DFT results

Calculations on cadmium replacing rhodium (Cd_Rh) in CuRhSnSe₄ (space group Imma) (sublattice concentration 1/4) with TPSSh yield a theoretical largest eigenvalue gap in the neighborhood of the Fermi level of 0.476 eV and a theoretical energy of the lowest unoccupied state relative to the highest occupied state of 0.000 eV.
Calculations on germanium replacing oxygen (Ge_O) (next to 1 Zr) in Ruddlesden-Popper Ba₂ZrO₄ (sublattice concentration 1/20) with vdW-DF2 yield a theoretical largest eigenvalue gap in the neighborhood of the Fermi level of 1.609 eV and a theoretical energy of the lowest unoccupied state relative to the highest occupied state of 0.000 eV.
Calculations on Gd3TaO7 (space group C2221) with DFT-HSE06 yield a theoretical largest eigenvalue gap in the neighborhood of the Fermi level of 4.996 eV, a theoretical energy of the lowest unoccupied state relative to the highest occupied state of 4.996 eV and a maximum site-projected spin moment of 6.946 Bohr magnetons.
With r2SCAN0, we obtain for germanium replacing arsenic (Ge_As) (site 1 of 2) in Al₃PAs₂ (space group P6₃mc) (sublattice concentration 1/16) a theoretical largest eigenvalue gap in the neighborhood of the Fermi level of 1.921 eV and a theoretical energy of the lowest unoccupied state relative to the highest occupied state of 0.000 eV.